DFT results

compound; space group; case; method; remark; result
reaction SiHCl3* → SiHCl2* + Cl* on Si-terminated CoSi2(111) precovered with 3.4 (EtCp) per nm²; -; 1.49 nm² surface supercell; harmonic transition-state theory on RPBE//rev-vdW-DF2; "the layer has a lower arrangement that the search missed; the barrier may be too high, as the path starts above the reactants' lowest state; the barrier may be too low, as DFT didn't follow the whole path; the reactant is unbound in this method, so this means little"; "log10 of the rate constant of the forward reaction in s⁻¹ at 200 °C -7.0; log10 of the rate constant of the forward reaction in s⁻¹ at 300 °C -3.5; log10 of the rate constant of the forward reaction in s⁻¹ at 400 °C -1.1"
shorted Hf0.5Zr0.5O2-based FeCAP (Pca21 phase, (111) orientation) with Pt(111) electrodes; -; 6 cation planes thick, ordered alloy, fcc Pt strained to fit the film, abrupt single-domain model, polarization counted from cubic fluorite, with 1 O added for each outermost cation at its top interface, at the bottom electrode; r2SCAN+rVV10; "this method missed its lab check; an electrode reconstructed; includes any change in the interface's bonding"; "n-type Schottky barrier for P away from the electrode relative to P toward it 0.21 eV; eff. screening length 0.028 Å"
HCl* decomposition into Cl* + H* on aluminum/iridium-terminated IrAl(110) with 7.8 Cl per nm² already adsorbed; -; 1.02 nm² surface supercell; r2SCAN+rVV10//rev-vdW-DF2; "the same calculation in rev-vdW-DF2 missed its lab check on clean surfaces' barriers; the barrier may be too high, as the path starts above the reactants' lowest state; the layer rearranges into a higher form than its reference, and a lower one may exist"; "E_a from the adsorbed reactant 0.72 eV; E_TS relative to the gas-phase reactant 0.55 eV"
ZnGaInO4; #10; fluorine in an interstitial position next to a magnesium-for-zinc substitution, ordered-cation model, N↑ − N↓ equivalent to 2 μB at q = +1 and 1 μB at q = 0, q = 0 not in its lowest-energy configuration but a metastable one; HISS; "the same atoms are lower as another defect; the spin is unsure"; "generalised configuration coordinate offset ΔQ between the +1 and 0 charge states 4.26 amu^½ Å; maximum displacement of any atom between the q = +1 and q = 0 geometries 0.44 Å"
wurtzite GaN; P63mc; F on N's site next to Sc on Ga's site, charge 0, atom: Sc with 3 N at 2.04 to 2.09 Å and 1 F at 2.05 Å, part of the defect; r2SCAN ΔSCF; such values missed their lab check, which had only other elements; "Sc 2p binding energy minus that of scandium substituting for gallium in charge state 0 0.12 eV; Sc 2p initial-state CLS vs. Sc_Ga (q = 0) 0.55 eV; final-state component of the Sc 2p CLS (vs. Sc_Ga with q = 0) -0.43 eV"
amorphous GeO2; -; reaction Ge-O + HBr → Ge-Br + H-O of one molecule with one Ge-O bond, mean over 3 typical bonds; r2SCAN+rVV10; "this method missed its lab check on reaction energies; a learned potential made the glass; at some sites the attacked bond doesn't fully break"; reaction energy relative to the gas-phase molecule and the pristine glass (negative = exothermic) 0.28 eV
Si substituting for C close to the interface between Al2O3 and 4H-SiC(0001); -; in 4H-SiC, 3.2 Å from interface 2 on the C face (000-1) facing Al2O3, bonded to 4 Si; HISS; "one site in one model; shallow levels aren't counted"; "stable charge state q at E_F = E_V (4H-SiC) 1 e; q at E_F = E_CBM (4H-SiC) -2 e"
indium interstitial close to the amorphous HfO2/amorphous In3GaZn2O8 interface; -; 0.7 Å into the amorphous In3GaZn2O8 from interface 1, bonded to 5 O at charge +3, bonded to 1 Hf + 3 O + 1 Zn at charge +1, Fermi level at the VBM of amorphous In3GaZn2O8, against tetragonal In; HSE06; "one site in one model; a hybrid's energy for a metal is a doubtful reference; not checked against measurements"; "E_f (q = +3) -5.36 eV; E_f (q = +2) -2.55 eV; E_f (q = +1) -0.75 eV"